Calculated properties

crystal; symmetry; system; theory; remark; result
amorphous In-Ga oxide (In:Ga = 1:5); -; O atom (bonded to 3 Ga at 1.82 to 1.97 Å) (the higher in coupling of 2 such), defect-free, quenched sample 7; r²SCAN; "such values missed their lab check; a learned potential made the glass"; "¹⁷O QCC (C_Q) 4.10 MHz; electric-field-gradient (EFG) asymmetry η 0.86"
gas-phase dissociative electron attachment e⁻ + Hf(vinyl)4 → Hf(vinyl)3⁻ + C2H3; -; -; CCSD(T)//ωB97X-D3(BJ); not checked against measurements; thermochemical reaction threshold ΔE(0 K) 3.23 eV
siloxane-bridged (0001) face of α-quartz SiO₂, starting bare, with an added HCl loading of 0.7 per nm²; -; recoil ejection of Cl from the surface, T = 0 K, cell area A = 1.44 nm², E_recoil = 6.191 eV, outward and ⊥ surface, outermost Cl bound to 1 surface Si, single trajectory; r²SCAN molecular dynamics; -; "normal kinetic energy of the Cl atom at 10.3 fs 4.70 eV; normal kinetic energy of the Cl atom at 20.8 fs 3.06 eV; normal kinetic energy of the Cl atom at 34.3 fs 1.73 eV; normal kinetic energy of the Cl atom at 52.3 fs 1.04 eV; normal kinetic energy of the Cl atom at 76.3 fs 0.65 eV; normal kinetic energy of the Cl atom at 104.8 fs 0.47 eV"
Si2H6 adsorbed on fluorinated rutile TiO2(110), with 5.2 terminal F and 5.2 bridging F per nm²; -; coverage 0.87 per nm², reacted: split into SiH2F2 (with F2 from the surface, unbound) and SiH4 (unbound), 1 Si-H and 1 Si-Si bonds opened and 1 Si-H bond formed; HSE06-D3//r²SCAN+rVV10; "not checked against measurements; electrons probably enter the slab's conduction band, so it's sensitive to the cell and method; depends on the slab's thickness; the surface is metastable, as it has a lower form; other products may be lower"; reactive chemisorption energy, gas-phase reference (negative = exothermic) -2.23 eV
the reaction Ti(N(CH3)2)3(Cp)* → Ti(CH3NCH2)(N(CH3)2)2(Cp)* + H* on Si-terminated C49-TiSi2(021) (axes a < c < b); -; -; harmonic transition-state theory on rev-vdW-DF2; this method missed its lab check on barriers; "log10(k_1/s⁻¹), forward step, T = 200 °C 6.8; log10(k_1/s⁻¹), forward step, T = 300 °C 8.2; log10(k_1/s⁻¹), forward step, T = 400 °C 9.2; log10(k_rev/s⁻¹) at 300 °C, per site at unit coverages 5.3; base-10 logarithm of the reactive sticking coefficient at 300 °C -2.6"
hydroxylated (001) surface of monoclinic HfO₂ with 7.6 bridging OH groups per nm²; -; "surface Hf atom (bonded to 6 O, and to N of the adsorbate; 1.0 Å below the adsorbate-free surface's top heavy atom; one of 2 alike) beside the adsorbed product of the step O-H* + ZrCp(NMe2)3 → O-Zr(C5H5)(NMe2)2* + HNMe2, adsorbate coverage of 0.95 per nm²"; r²SCAN ΔSCF on r²SCAN+rVV10 geometries; "its lab check passed, but had no case like this; its calibration, in a metal, may not carry over; the product may have lower forms; less sure for a transition metal in a compound"; BE(Hf 4f7/2) relative to E_vac of the surface prior to adsorption (single-line experimental calibration) 21.47 eV
all-amorphous Al₂O₃-on-InGaZnO₄ stack; -; "interstitial O (charge -2; 1.8 Å into the amorphous Al2O3 from the interface; nearest its centre are O at 0.0 Å, Al at 1.8 Å and Al at 1.9 Å) in a stack"; PBEsol on HSE06 geometries; "atoms' shifts narrowly missed their lab check; one small model of the interface; includes a wider rearrangement of the stack; atoms move off their sites"; "O 1s ΔBE due to the defect (initial state, single atom, r = 3.2 Å from the defect centre) -0.44 eV; Al 2p ΔBE due to the defect (initial state, single atom, r = 3.3 Å from the defect centre) -0.50 eV; Ga 2p ΔBE due to the defect (initial state, single atom, r = 3.3 Å from the defect centre) -0.29 eV; O 1s ΔBE due to the defect (initial state, single atom, r = 3.3 Å from the defect centre) 0.09 eV"
ZrSiO4; I41/amd; N on O's site, charge +3, spin 1, about C1 symmetry, nucleus: O with 1 N at 1.29 Å, 1 Si at 1.77 Å and 1 Zr at 2.71 Å, 1.29 Å from the atom with the most spin; HSE; "this charge is never the stable one; a lower, rearranged state exists"; integrated p spin density inside the atomic PAW sphere 0.219 electrons
sinoite (disilicon dinitride oxide); -; chromium-on-silicon substitution, net spin moment: 1 μB for charge +1, 2 μB for charge 0; HISS + one-dimensional multiphonon theory with HSE06 coupling; such values missed their lab check badly, and real capture can be far faster; σ_p (direct multiphonon, 300 K, q = 0) 2e-16 cm²
SiHCl₃* dissociation to SiHCl₂* + Cl* on the Ru/Si termination of CsCl-type RuSi(110), Cl-precovered at 7.2 nm⁻²; -; surface cell area 0.97 nm²; harmonic transition-state theory on rev-vdW-DF2; "this method missed its lab check on clean surfaces' barriers; the surface itself rearranges; the layer rearranges into a higher form than its reference, and a lower one may exist; DFT didn't follow the whole path"; "log10(k_1/s⁻¹), forward step, T = 200 °C -5.5; log10(k_1/s⁻¹), forward step, T = 300 °C -2.6; log10(k_1/s⁻¹), forward step, T = 400 °C -0.5; log10 of the reactive sticking probability at 300 °C, assuming no blocking by the layer -15.6"
bare (101̄0) facet of hexagonal wurtzite ZnO; -; "F atom (in F5W; bonded to W; F-W 1.87 Å) of the adsorbed product of the step WF6 → WF5* + F*, adsorbate coverage of 0.75 per nm²"; PBEsol ΔSCF on r²SCAN+rVV10 geometries; "not checked against measurements; the product may have lower forms; less sure, as electrons probably drifted into a level that the hole pulls down"; F 1s binding energy shift relative to F bonded to W in gas-phase WF₆ -3.18 eV
a shorted capacitor of wurtzite AlN (0001) between TiC(110) electrodes; -; 8 cation planes thick, rock-salt TiC strained to fit the film, single domain, at the interface that the polarization points away from; r²SCAN+rVV10; "not checked against measurements; an electrode reconstructed; an interface reacted"; "distance along the interface normal from the film's last cations to the 1st electrode layer 2.24 angstrom; rumpling of the electrode's first atomic plane 1.62 angstrom; Bader charge per unit area of the electrode half nearer the interface 3.54 e/nm²; mean Bader charge on the outermost nitrogen atoms of the film -2.10 e; maximum height of the film's N atoms above its outermost cation plane 2.68 angstrom"
Al(CH3CH(CH2)CH3)2I adsorbed on Al/Cu-terminated η2-CuAl(001) (axes b < c < a); -; -; r²SCAN+rVV10//rev-vdW-DF2; the same calculation in rev-vdW-DF2 missed its lab check on binding energies; "harmonic-oscillator adsorption free energy at 10 Pa, 200 °C -0.67 eV; harmonic-oscillator adsorption free energy at 10 Pa, 300 °C -0.36 eV; harmonic-oscillator adsorption free energy at 10 Pa, 400 °C -0.06 eV"
cation–anion codoped Pca2₁ Hf₀.₅Zr₀.₅O₂ (Al on 3.12% of cation sites, H on 1.56% of anion sites); -; at zero stress, single quasirandom Zr₁₆Hf₁₅AlO₆₃H supercell without domain walls, tensor axes: 1 long axis, 3 along P (P = 0 in fluorite); r²SCAN+rVV10; not checked against measurements; "d33 piezoelectric coefficient -2.8 pm/V; d31 piezoelectric coefficient -2.6 pm/V; d32 piezoelectric coefficient -2.3 pm/V; d15 piezoelectric coefficient -2.8 pm/V; d24 piezoelectric coefficient 7.5 pm/V; clamped-film piezoelectric coefficient d33,f along c -4.34 pm/V"
adsorbed NH₂ reacting with adsorbed O to give adsorbed NH plus adsorbed OH on the ZrSi₂(021) surface (axes c < a < b) terminated by Si; -; -; harmonic transition-state theory on rev-vdW-DF2; this method missed its lab check on barriers; "log10 of the forward rate constant in s⁻¹ at 200 °C, per site at unit coverages 4.0; log10 of the forward rate constant in s⁻¹ at 300 °C, per site at unit coverages 5.5; log10 of the forward rate constant in s⁻¹ at 400 °C, per site at unit coverages 6.6; log10(k_rev/s⁻¹) at 300 °C, per site at unit coverages 9.7"
amorphous gallium zinc oxide with an atomic Ga:Zn ratio of 5:1; -; O atom (bonded to 2 Ga and 1 Zn at 1.82 to 1.92 Å), non-defective cell, melt-quench realization 5; HSE06 on r²SCAN geometries; "such values missed their lab check; a learned potential made the glass"; ¹⁷O QCC (C_Q) 5.90 MHz
amorphous mixed oxide of indium, gallium and zinc in the atomic proportions 1:4:1; -; "O atom (bonded to 2 In and 1 Ga; 3.74 Å from the defect) at an O vacancy (charge +2; the missing O was bonded to 1 In and 2 Ga; nearest metals Ga at 2.1 Å, In at 2.1 Å, Ga at 2.6 Å, Ga at 3.0 Å and In at 3.5 Å)"; r²SCAN; "not checked against measurements; a learned potential made the glass; without the cell's charged background, about 0.2 eV higher per unit of positive charge; with the core hole its sign may differ"; "initial-state O 1s core-level shift (CLS) from the mean O binding energy in the defect-free film 0.44 eV; initial-state contribution to the O 1s binding energy shift, referenced to the same atom with no defect present 0.42 eV"
pristine β-Ga₂O₃(010); -; I atom (bonded to Ga of the surface) of reacted SiH2I2 (split into SiH2 (on O) and 2 × I (on Ga)), adsorbate coverage of 0.73 per nm²; PBEsol ΔSCF on r²SCAN+rVV10 geometries; "not checked against measurements; the surface is metastable, as it has a lower form; other products may be lower"; I 3d5/2 binding energy shift relative to I bonded to Si in gas-phase SiH₂I₂ -1.51 eV
Ir(111), with a quarter layer of O in fcc hollows (2×2); -; "N atom (bonded to 2 C and Al; one of 3 alike) of intact adsorbed Al(NMe2)3, coverage 0.98 per nm²"; r²SCAN+rVV10; -; "N-C bond length (min) 1.38 angstrom; largest bonded N–C distance 1.46 angstrom; N–Al bond length 1.85 angstrom; z − z(top heavy atom of the adsorbate-free surface) 2.3 angstrom"
the aqueous conversion of [Co(CH2N5)(OH)(H2O)4]⁺ (octahedral, singlet, ligand bound by 1 ring N) to [Co(CH3N5)(OH)2(H2O)3]⁺ (octahedral, singlet, ligand bound by 1 ring N, protonated at ring N); -; "balanced by liquid water; ligand, in any protonation state: 5-aminotetrazolate"; LC-ωPBE-D3(BJ)/SMD//B3LYP-D4 with no outer waters; "not checked against measurements; a structure keeps a stray imaginary mode"; standard Gibbs energy change at 25 °C -1.2 kJ/mol
BN (boron nitride); -; B primary knock-on atom (PKA), hexagonal BN structure, bonded to 3 N, 192-atom cell at 0 K, at r2SCAN+rVV10's lattice, kicked about 3° off [0001], 88° from pointing at a bonded neighbour, on a line that passes 0.2 Å from the N atom 3.2 Å ahead, one trajectory after a recoil of 39.1 eV; r²SCAN molecular dynamics; -; "E_pot(t = 22.97 fs) − E_pot(perfect crystal) 25.10 eV; E_pot(t = 34.95 fs) − E_pot(perfect crystal) 23.31 eV; E_pot(t = 50.59 fs) − E_pot(perfect crystal) 25.15 eV; E_pot(t = 76.27 fs) − E_pot(perfect crystal) 22.16 eV; E_pot(t = 114.59 fs) − E_pot(perfect crystal) 22.83 eV; E_pot(t = 171.14 fs) − E_pot(perfect crystal) 20.03 eV"
Si(100)-(2×1), with one H on each dimer atom; -; "band of the N-C stretch of CH2 bonded to C and N (mixed with the C-C stretch of CH3 bonded to C; the lower in wavenumber of 2 such; one mode per cell) at the reacting site after the step Si-H* + Hf(NEt2)4 → Si-Hf(NEt2)3* + HNEt2, 1.2 nm² cell"; GGA-PBEsol; "not checked against measurements; the product may have lower forms; rough, from few k-points"; I_IR per cell (in-plane, x + y) 41 km/mol
clean GaN(101̄0); -; "N atom (in H3N2; bonded to H and N, and to Ga of the surface) of the adsorbed product of the step N2H4 → NHNH2* + H* (N2H4 dissociates at a bond to H), adsorbate coverage of 1.01 per nm²"; r²SCAN ΔSCF on r²SCAN+rVV10 geometries; "its lab check passed, but had no case like this; the product may have lower forms"; "BE(N 1s) relative to E_vac of the surface prior to adsorption (single-line experimental calibration) 403.71 eV; nitrogen 1s core-electron binding energy shift (ΔCEBE) from the same level in the substrate 1.92 eV; initial-state contribution to the N 1s core-level shift relative to the substrate peak 0.53 eV; final-state (screening) contribution to the N 1s binding energy shift from the substrate line 1.39 eV"
Σ5 (210)[001] symmetric tilt GB in CsCl-type RuAl with Co on Al sites; -; with 0.84 solute atoms per square nanometre; r²SCAN; the functionals differ on the solute's moment; magnetic moment of the Co impurity 2.07 μB
amorphous indium zinc oxide with an atomic In:Zn ratio of 1:3; -; "Zn atom (bonded to 3 O and 1 H; to 4 O without the defect; 1.84 Å from the defect) at an O vacancy holding one H (charge +1; as H on metal; the missing O was bonded to 2 In and 2 Zn; nearest metals Zn at 1.9 Å, Zn at 2.2 Å, In at 2.4 Å, In at 2.4 Å and Zn at 3.1 Å)"; r²SCAN; "such values missed their lab check; a learned potential made the glass; the sign means little, as η is near 1"; "QCC C_Q for Zn-67 21.9 MHz; electric-field-gradient (EFG) asymmetry η 0.94"
HfO₂ on (001)-oriented Si; -; "added Cl atom (bonded to 1 Si at 2.14 Å and 1 Hf at 2.73 Å with an angle of 113°; 1.0 Å into the amorphous HfO2 from the interface) at a Si dangling bond (backed by three Si) with added Cl (charge 0; at the interface) in a stack"; HSE06 ΔSCF; "atoms' shifts narrowly missed their lab check; one small model of the interface"; Cl 2p3/2 peak position in binding energy (zero at the Si VBM, one-point experimental calibration) 199.09 eV
Al(CH3)3 adsorbed on Al-terminated θ-CuAl2(001) precovered with 1.1 iPr-amd per nm²; -; 1.83 nm² cell, iPr-amd: N,N'-diisopropylacetamidinate; rev-vdW-DF2; "this method missed its lab check on clean surfaces; the clean surface's cell may differ in width"; adsorption energy difference from the bare surface (positive if weaker) 0.00 eV
amorphous gallium zinc oxide with an atomic Ga:Zn ratio of 1:5; -; "O atom (bonded to 1 Ga and 3 Zn; 3.66 Å from the defect) at interstitial H (charge -1; as a hydroxyl; nearest metals Zn at 2.5 Å, Zn at 2.6 Å, Zn at 2.7 Å, Zn at 2.8 Å and Zn at 2.9 Å)"; r²SCAN; "not checked against measurements; a learned potential made the glass; metals trap two of the electrons, and in HSE06 such forms are almost never as stable as charge +1; includes a lasting rearrangement of the glass; without the cell's charged background, about 0.2 eV higher per unit of positive charge; with the core hole its sign may differ"; "initial-state O 1s core-level shift (CLS) from the mean O binding energy in the defect-free film 0.38 eV; initial-state contribution to the O 1s binding energy shift, referenced to the same atom with no defect present -0.19 eV"
the reaction CH2CH* → CH2* + CH* on Rh(100); -; -; RPBE//rev-vdW-DF2; -; activation barrier relative to the adsorbed reactant 1.05 eV
hexagonal lanthanum oxide; P3̄m1; scandium-on-lanthanum substitution, charge -1, spin 1/2, about Cs symmetry, nucleus: La with 7 O at 2.39 to 2.84 Å, 3.75 Å from the atom with the most spin, mean of 2 alike; HSE; the cell is far too small for this state; "site spin magnetisation (Voronoi-cell integration) 0.092 electrons; site-projected net spin of s character (PAW sphere) 0.001 electrons; integrated p spin density inside the atomic PAW sphere 0.004 electrons; atomic d spin population ρ_d (PAW sphere) 0.037 electrons; f-electron spin density integrated over the atomic PAW sphere 0.009 electrons"
amorphous phase of InGaZnO₄ (3 K/ps quench); -; "O atom (bonded to 1 In, 1 Ga and 1 Zn; to 1 In, 1 Ga and 2 Zn without the defect; 3.72 Å from the defect) at an O vacancy (charge +2; the missing O was bonded to 1 In, 1 Ga and 1 Zn; nearest metals In at 2.1 Å, Ga at 2.4 Å, Zn at 2.7 Å, Ga at 3.6 Å and Ga at 3.7 Å)"; HSE06 on r²SCAN geometries; "such values missed their lab check; a learned potential made the glass; includes a lasting rearrangement of the glass"; ¹⁷O QCC (C_Q) 4.45 MHz
amorphous In-Ga oxide (In:Ga = 2:1); -; "O atom (neighbours Ga at 1.82 Å (which has 4 O), In at 2.09 Å (6 O), In at 2.16 Å (4 O); 3.12 Å from the defect) at an O vacancy (charge +1; the missing O was bonded to 2 In and 1 Ga; nearest metals In at 2.0 Å, Ga at 2.0 Å, In at 2.0 Å, In at 3.5 Å and In at 3.9 Å)"; HSE06 on r²SCAN geometries; "not checked against measurements; a learned potential made the glass; the structure isn't a minimum in HSE06; it may ionize in a larger cell; this form is never the stable one in HSE06"; "isotropic ¹⁷O hyperfine constant a_iso -74.9 MHz; ¹⁷O hyperfine coupling A_xx (smallest-magnitude principal value) -66.1 MHz; oxygen-17 principal hyperfine parameter A of intermediate magnitude -66.5 MHz; ¹⁷O hyperfine tensor eigenvalue of greatest magnitude -92.1 MHz"